First-principles data

crystal; symmetry; system; functional; mean lattice constant a (of the host's cell) [Å]
Cu; Fm-3m; ordered alloy with P on 1 of 16 Cu sites, neutral Cu15P cell of symmetry Im-3m; DFT (r2SCAN); 3.580